C replacing Si at the Σ5 (310) symmetric tilt boundary about [001] in fluorite-structured NiSi2, one solute per 0.92 nm² of boundary area by GGA-PBEsol (remark: not checked against measurements) → segregation energy from a substitutional site in bulk NiSi2 (negative if bound) (most stable site) -2.24 eV